rutile (titania), +2% uniaxial strain along [001], other dimensions held | PBE | calculated smallest direct gap 1.762 eV [experiment: unstrained TiO2 (rutile, P42/mnm): smallest direct gap = 3.2 eV]